First-principles data

RPBE ΔSCF on r²SCAN+rVV10 geometries run on bare Rh(111), surface Rh atom (bonded to 9 Rh, and to N of the adsorbate; 0.1 Å above the adsorbate-free surface's top heavy atom; one of 3 alike) beside adsorbed atomic N, coverage 1.01 per nm² finished: binding energy E_b of the rhodium 3d5/2 level with respect to the Fermi energy after calibration to one experimental line = 307.27 eV, binding energy offset of the rhodium 3d5/2 photoemission peak from the substrate's own peak = 0.05 eV